Computed values

crystal	space group	method	min. O–1NN distance [angstrom]	maximum first-shell bond length around oxygen [angstrom]
TaNbO5	C2/m	PBEsol	1.887	2.162